Computed values

At the DFT (r2SCAN) level, an interstitial Ga atom in a-SiOₓ (x = 1.75) (for q = +1, averaged over cells with only the lowest-energy site of each counted) (remark: this method missed its lab check; the glass is a bond-switching model) shows a first-neighbour distance of the Ga atom of 2.46 angstrom.
At the DFT (r2SCAN) level, CdTe (F-43m) (in uniaxial strain normal to (110), lateral lattice held) (remark: past the first instability in r2SCAN) shows an E_strain at tensile strain ε = 18% of 166.2 meV per atom, an E_strain at tensile strain ε = 21% of 211.1 meV per atom, an E_strain at tensile strain ε = 24% of 256.2 meV per atom and an E_strain at tensile strain ε = 27% of 300.2 meV per atom.
At the DFT (r2SCAN) level, one impact of a neutral 25 eV Ar atom on α-quartz SiO2(0001) with 9.7 geminal silanols per nm² (incident along the normal, aimed at a point 0.1 Å from the highest Si atom, on a line that passes 1.36 Å from O at the top and 1.42 Å from O 0.2 Å below the top, slab at 0 K, at the moment of the greatest force on the projectile) (remark: not checked against measurements; one trajectory, not a mean) shows a system potential energy measured from that of the unperturbed target and the free projectile of 10.89 eV.
At the r2SCAN+rVV10 level, the antipolar Pbca polymorph of Hf0.5Zr0.5O2 containing 12.5% tantalum in its cation sublattice and 6.25% nitrogen in its anion sublattice (fully relaxed Hf14Zr14Ta4O60N4 supercell, one special quasi-random structure) shows an effective coordination of Ta atoms of 6.8, a mean Ta bond length of 2.076 angstrom, an effective coordination of Hf atoms of 6.8, a mean Hf bond length of 2.135 angstrom, an effective coordination of Zr atoms of 6.8 and a mean Zr bond length of 2.150 angstrom.
At the DFT (r2SCAN) level, Mo incorporated on the Si sublattice where Si-terminated CoSi2(111) meets N-terminated WC-type TaN(0001) in a coincidence lattice (area per solute 0.86 nm², supercell with 7:12 surface cells, rotation angle 10.9°, in-plane strains in TaN of -2.2% and -2.2%) (remark: not checked against measurements; an idealized interface, with no sites tried inside the TaN; a lower structure may exist; the clean interface may be only metastable; the conductor would break within itself first; the fracture surfaces are metastable) shows a FS segregation energy on the TaN side of the fracture with respect to substitutional solute in bulk CoSi2 (negative favors segregation) of -0.61 eV.
According to harmonic transition-state theory on r2SCAN+rVV10//rev-vdW-DF2, Ta(CH3)3Cl2* dissociation into Ta(CH2)(CH3)2Cl2* and H* on Al-terminated Al3Ta(110) with 7.2 preadsorbed Cl atoms per nm² (supercell area of 1.4 nm²) (remark: the same calculation in rev-vdW-DF2 missed its lab check on clean surfaces' barriers; the surface itself rearranges; the layer rearranges into a lower form than its reference; the layer has a lower arrangement that the search missed; counts from the reactant's rearranged layer; may include a further rebuilding of the surface; a lower path may have been missed; may be too fast, as any rise to the separated fragments isn't counted) has a decadic logarithm of the forward rate coefficient in s⁻¹ at 200 °C of -4.1, a decadic logarithm of the forward rate coefficient in s⁻¹ at 300 °C of -1.2 and a decadic logarithm of the forward rate coefficient in s⁻¹ at 400 °C of 1.0.
At the r2SCAN with a full core hole level, an O atom (neighbours Ga at 1.82 Å (which has 4 O), Ga at 1.86 Å (4 O), Ga at 2.13 Å (5 O)) in a-Ga2O3 (quenched configuration 6, free of defects, after an energy-lowering rearrangement, broadening width 1 eV, measured ZnO peak used as the energy calibration standard) (remark: such values missed their lab check; a learned potential made the glass) shows an O K-edge XANES onset energy at σ = 0.25 Mb of 532.08 eV, an intensity-weighted mean energy of the O K-edge absorption (528–548 eV) of 538.82 eV, an O K-edge XAS peak position (1st of 2 peaks) of 535.4 eV and an energy of the 2nd of 2 peaks in the O K-edge XANES of 539.1 eV.
At the hybrid DFT (HSE06) level, N on O's site near the interface of amorphous SiO2 on amorphous InGaZnO4 (1.3 Å into the amorphous InGaZnO4 from interface 1, at a site bonded to 1 Ga + 2 In) (remark: one site in one model; this method missed its lab check) shows an isotropic HFCC (14N) of the atom with the largest spin population, charge state 0 of 35.1 MHz.
According to harmonic transition-state theory on rev-vdW-DF2, Al(CH3)2Cl* → Al(CH3)Cl* + CH3* on the (110) face of IrAl, Al/Ir-terminated, with 2.9 PF3 nm⁻² preadsorbed (supercell area of 1.02 nm²) (remark: this method missed its lab check on clean surfaces' barriers; a bond is so stretched that an adsorbate may be little more than its pieces; it may split as it lands; the saddle has no imaginary mode on a rigid slab; may be too fast, as any rise to the separated fragments isn't counted) has a decadic logarithm of the forward rate coefficient in s⁻¹ at 200 °C of 11.1, a decadic logarithm of the forward rate coefficient in s⁻¹ at 300 °C of 11.4 and a decadic logarithm of the forward rate coefficient in s⁻¹ at 400 °C of 11.6.
At the r2SCAN+rVV10 level, the band of the bend of OH bonded to three Ru (mixed with the antisymmetric Ru-O stretch of OH bonded to three Ru; 2 modes per cell) at the reacting site after the step H2O → OH* + H* (H2O dissociates at a bond to H) on bare Ru(0001) (1.0 nm² cell) (remark: not checked against measurements; the product may have lower forms) shows an absolute IR intensity A per cell (E-field perpendicular to the surface) of 0.0 km/mol.
At the HSE06 on r2SCAN+rVV10 geometries level, polar orthorhombic (Pca21) ZrO2 with Sc on 12.5% of the cation sites and W on 6.25% of the cation sites (stress-free, one quasi-random Zr26Sc4W2O64 cell, lowest unconstrained path found for polarization reversal in 32 formula units) (remark: not checked against measurements) shows a ferroelectric switching energy barrier of 9.9 meV per formula unit.
At the optB88-vdW//rev-vdW-DF2 level, the reaction Al(Me-amd)Cl2* → AlCl2* + Me-amd* on Al/Cu-terminated η2-CuAl(001) (axes b < c < a) (Me-amd: N,N'-dimethylacetamidinate) (remark: the same calculation in rev-vdW-DF2 missed its lab check) shows an energy barrier for the surface reaction from the adsorbed initial state of 0.20 eV and a TS energy vs. gas-phase reactant of -1.99 eV.
According to r2SCAN ΔSCF on r2SCAN+rVV10 geometries, a C atom (bonded to H and 2 C, and to C of the surface) of intact adsorbed aniline on bare 4H-SiC(11-20) (coverage 0.93 per nm²) has a C 1s core-level binding energy (CLBE, from the surface's pre-adsorption vacuum level, aligned to one measured peak) of 290.71 eV, a C 1s relative binding energy (substrate line set to zero) of 2.91 eV, a C 1s initial-state shift vs. the substrate line of 2.25 eV and a relaxation contribution to the C 1s chemical shift with respect to the substrate peak of 0.66 eV.
According to DFT (r2SCAN), Ni segregated at the Σ3 (111)[1-10] symmetric tilt grain boundary in fcc Rh (Rh substitutional site, 2.2 Å off the boundary plane, 1 solute/0.75 nm²) (remark: this method missed its lab check) has a dopant or impurity segregation energy, bulk Rh substitutional site as zero (negative if trapped) of -0.05 eV.
At the ωB97M-V/SMD//B3LYP-D4 with no outer waters level, the aqueous conversion of [WF(OH)4(H2O)]⁻ (octahedral, triplet) to [WOF(OH)2]⁻ (square planar, singlet) (balanced by liquid water) (remark: not checked against measurements) shows a standard free energy change ΔG° at 25 °C of 6.9 kJ/mol.
According to DFT (r2SCAN), In diffusion along the coincidence interface between Cu (111) and Ru (0001) (domain matching at 13:12 surface unit cells, 16.1° twist, Ru carrying strains of -2.7% and -2.7%) (remark: this method missed its lab check; an idealized interface) has a [-101] diffusion activation energy, migration plus any defect formation of 1.47 eV, a [1-21] diffusion activation energy, migration plus any defect formation of 1.47 eV, a change in diffusion activation energy from bulk to boundary (direction of lowest activation energy) of -0.22 eV and a Q_gb,min − Q_bulk + E_seg of -0.54 eV.